First-principles data

According to r²SCAN+SOC, monoclinic Zr2AlSi2 in C2/c (remark: doubtful: it includes the strain energy of another functional's geometry) has an enthalpy of formation of -0.8 eV/atom.

At the PET-OMat-S (machine-learned potential) level, MgSc2Si2 in P4/mbm shows an enthalpy of formation of -0.7 eV/atom.

According to DFT (PBEsol), triclinic MgLa2FeSeS5 in P1 has an enthalpy of formation of -1.4 eV/atom.

At the SOGGA level, tetragonal MgHf4Zr5 in P4/mmm (remark: doubtful: it includes the strain energy of another functional's geometry) shows an enthalpy of formation of 0.0 eV/atom.

According to DFT (PBEsol), rhombohedral BaNiCu2 in R-3m has an enthalpy of formation of 0.0 eV/atom.

At the LAK level, orthorhombic HfZr5AlAs2 in Amm2 (remark: doubtful: it includes the strain energy of another functional's geometry) shows an enthalpy of formation of -0.7 eV/atom.

At the DFT (r2SCAN) level, trigonal MgCd2S3 in P-3m1 shows an enthalpy of formation of -1.0 eV/atom.

At the rev-vdW-DF2 level, monoclinic HfZrTaS6 in Cm shows an enthalpy of formation of -1.5 eV/atom.

According to DFT (PBEsol), Ga6P5As in C2 has an enthalpy of formation of -0.4 eV/atom.

According to DFT (LDA), Ta4Te5S3 in Pm (remark: doubtful: it includes the strain energy of another functional's geometry) has an enthalpy of formation of -0.7 eV/atom.

According to PET-OMat-S (machine-learned potential), orthorhombic BaSrCdAs2 in Cmc21 has an enthalpy of formation of -1.0 eV/atom.

At the hybrid DFT (HSE06) level, Ta2Pt2SiGe in Pmn21 shows an enthalpy of formation of -0.7 eV/atom.

According to AM05, monoclinic Ba3In2BiSb3 in Cm (remark: doubtful: it includes the strain energy of another functional's geometry) has an enthalpy of formation of -0.8 eV/atom.

In the lab, GeO2 (phase not stated) shows a formation enthalpy of -536.8 kJ/mol (298 K). According to LAK, α-PbO2-type GeO2 in Pbcn (remark: doubtful: it includes the strain energy of another functional's geometry) has an enthalpy of formation of -1.9 eV/atom.

At the RPA@r²SCAN level, CaMgSn2O6 in R3 shows an enthalpy of formation of -2.4 eV/atom.

According to MACE-MPA-0 (machine-learned potential), tetragonal CoNiIn12 in I4/mmm has an enthalpy of formation of 0.0 eV/atom.

At the r²SCAN+rVV10 level, monoclinic PtSe2Br2 in C2/m shows an enthalpy of formation of -0.5 eV/atom.

According to r²SCAN+rVV10, Ti3Cu3O in Fd-3m has an enthalpy of formation of -0.9 eV/atom.

As measured, SrZrO3 (Pnma) has a formation enthalpy of -1767.3 kJ/mol (298 K). At the hybrid DFT (HSE06) level, monoclinic SrZrO3 in C2/c shows an enthalpy of formation of -3.3 eV/atom.

According to DFT (r2SCAN), TlHgAsS3 in Cmce has an enthalpy of formation of -0.3 eV/atom.

At the r²SCAN+SOC level, tetragonal Mg2ZrRh in I4/mmm (remark: doubtful: it includes the strain energy of another functional's geometry) shows an enthalpy of formation of -0.4 eV/atom.

At the DFT (r2SCAN) level, orthorhombic BaSr2RhO5 in Immm shows an enthalpy of formation of -2.4 eV/atom.

At the DFT (PBEsol) level, cubic HfIrCuAl in F-43m shows an enthalpy of formation of -0.6 eV/atom.

According to r²SCAN-L, monoclinic Ta5S8 in C2/m (remark: doubtful: it includes the strain energy of another functional's geometry) has an enthalpy of formation of -1.2 eV/atom.

According to DFT (PBEsol), monoclinic TaAgPt3 in Cm has an enthalpy of formation of -0.4 eV/atom.

At the DFT (r2SCAN) level, monoclinic Hf2Zr2N3 in C2/m shows an enthalpy of formation of -1.7 eV/atom.

At the DFT (PBEsol) level, hexagonal BaPtO3 in P63mc shows an enthalpy of formation of -1.6 eV/atom.

At the SevenNet-l3i5 (machine-learned potential) level, orthorhombic HfZr2Co in Cmc21 shows an enthalpy of formation of -0.2 eV/atom.

At the DFT (PBEsol) level, tetragonal Ta3IrRu3Al in I4mm shows an enthalpy of formation of -0.5 eV/atom.

According to PET-OMat-S (machine-learned potential), monoclinic Fe4Pt2Pd5Ni5 in Cm has an enthalpy of formation of -0.1 eV/atom.

At the SG4 level, CaMgCu in P4/nmm (remark: doubtful: it includes the strain energy of another functional's geometry) shows an enthalpy of formation of -0.1 eV/atom.

At the hybrid DFT (HSE06) level, Al4P2AsSb in P3m1 shows an enthalpy of formation of -0.5 eV/atom.